Calculated properties

When a substitutional Rh impurity at the Al site (Rh_Al) in chalcopyrite silver aluminium diselenide (1 in every 8 substituted) is calculated with DFT (PBEsol), the M_tot per cell is 2 μB and the maximum atom-resolved spin moment is 0.899 μB.
When a substitutional Cu impurity at the Hg site (Cu_Hg) (site 2 of 2) in MgCdHgS3 in #156 (1 in every 6 substituted) is calculated with r2SCAN+D3(BJ) (remark: doubtful: the moment doesn't fit the electron count, so bands are partly filled on this k-mesh), the M_tot per cell is 0.556 μB and the maximum atom-resolved spin moment is 0.222 μB.
When a substitutional N impurity at the O site (N_O) (site 6 of 8) in HfTi2GeO8 in #25 (1 in every 32 substituted) is calculated with PBEsol+U, the M_tot per cell is 1 μB and the maximum atom-resolved spin moment is 0.743 μB.
We ran r2SCAN+rVV10 on a substitutional In impurity at the Mo site (In_Mo) (site 2 of 2) in Zn3Mo2O9 in #11 (1 in every 4 substituted) and found that its M_tot per cell is 3 μB and its maximum atom-resolved spin moment is 0.822 μB.
We ran AM05 on a neutral vacancy on the Br sublattice (V_Br) (site 2 of 2) in Rb4AuBr3 in #65 (32-site supercell) and found that its M_tot per cell is 1 μB and its maximum atom-resolved spin moment is 0.108 μB.
When Se substituting for Ga in AgGaTe2 in I-42d (1 in 8) is calculated with DFT (PBEsol), the M_tot per cell is 0.989 μB and the maximum atom-resolved spin moment is 0.181 μB.
When a neutral Cr antisite on the P site (Cr_P) in CrVP2O8F2 in #2 (28-site supercell) is calculated with DFT (PBEsol), the M_tot per cell is 7 μB and the maximum atom-resolved spin moment is 2.225 μB.
We ran r2SCAN+rVV10 on a neutral Fe antisite on the Ga site (Fe_Ga) in Cr2FeGaN in #123 (30-site supercell) and found that its M_tot per cell is 45.98 μB and its maximum atom-resolved spin moment is 3.104 μB.
We ran r2SCAN meta-GGA on Na substituting for La (site 1 of 2) in La2W2O9 in P-1 (1 in 4) and found that its M_tot per cell is 0.000 μB and its maximum atom-resolved spin moment is 0.585 μB.
When a neutral vacancy on the Sn sublattice (V_Sn) in Zn3Sn2O7 in #36 (48-site supercell) is calculated with r2SCAN+D3(BJ)-ATM, the M_tot per cell is 4 μB and the maximum atom-resolved spin moment is 0.692 μB.
We ran AM05 on a substitutional W impurity at the Cr site (W_Cr) in SrMnCr2O8 in #147 (1 in every 6 substituted) (remark: not the ground state) and found that its M_tot per cell is 15 μB and its maximum atom-resolved spin moment is 4.156 μB.
When Sn substituting for Ni in Ba3NiO4 in R-3c (1 in 4) is calculated with r2SCAN+rVV10, the M_tot per cell is 6 μB and the maximum atom-resolved spin moment is 1.400 μB.
We ran DFT (PBEsol) on a substitutional Au impurity at the Nb site (Au_Nb) in NbCo2 in #227 (1 in every 8 substituted) (remark: doubtful) and found that its M_tot per cell is 4.861 μB.
We ran DFT-LDA on Rh substituting for Ni in 2H-BaNiO3 in P63/mmc (1 in 6) and found that its M_tot per cell is 1 μB and its maximum atom-resolved spin moment is 0.465 μB.
We ran r2SCAN+D3(BJ) on a neutral Cl vacancy in Rb2PdF2Cl2 in Pmm2 (28-atom cell) and found that its M_tot per cell is 1 μB and its maximum atom-resolved spin moment is 0.652 μB.
When N substituting for O in Pd2OCl2 in I41/amd (25% N) is calculated with DFT-LDA (remark: doubtful), the M_tot per cell is 0.000 μB and the maximum atom-resolved spin moment is 0.000 μB.
When In substituting for Ti in karrooite (MgTi2O5) in Cmcm (1 in 12) is calculated with r2SCAN meta-GGA, the M_tot per cell is 1 μB and the maximum atom-resolved spin moment is 0.573 μB.
We ran r2SCAN+D3(BJ)-ATM on a substitutional Li impurity at the Be site (Li_Be) in strontium tetrafluoroberyllate in #14 (1 in every 8 substituted) and found that its M_tot per cell is 1 μB and its maximum atom-resolved spin moment is 0.529 μB.
When a substitutional Ru impurity at the In site (Ru_In) (site 1 of 2) in cubic diindium trioxide (1 in every 16 substituted) is calculated with DFT-LDA, the M_tot per cell is 1.074 μB and the maximum atom-resolved spin moment is 0.879 μB.
We ran PBEsol+SOC on a neutral H vacancy in InHS in P-1 (24-atom cell) and found that its M_tot per cell is 1 μB and its max. abs. orbital moment on a single atom is 0.000 μB.
When a substitutional P impurity at the O site (P_O) in cubic perovskite barium zirconium oxide (dopant: P, 4.17%) is calculated with r2SCAN meta-GGA, the M_tot per cell is 1 μB and the maximum atom-resolved spin moment is 0.468 μB.
When a substitutional S impurity at the F site (S_F) (site 3 of 3) in uranium tetrafluoride oxide in #160 (1 in every 24 substituted) is calculated with r2SCAN meta-GGA, the M_tot per cell is 1 μB and the maximum atom-resolved spin moment is 0.714 μB.
When a neutral vacancy on the Zn sublattice (V_Zn) (site 2 of 2) in Rb2Zn3O4 in #15 (36-site supercell) is calculated with r2SCAN meta-GGA, the M_tot per cell is 2 μB and the maximum atom-resolved spin moment is 0.364 μB.
We ran DFT (PBEsol) on a neutral vacancy on the Sb sublattice (V_Sb) in GaBPSb in #156 (36-site supercell) (remark: doubtful: the moment doesn't fit the electron count, so bands are partly filled on this k-mesh) and found that its M_tot per cell is 0.500 μB and its maximum atom-resolved spin moment is 0.058 μB.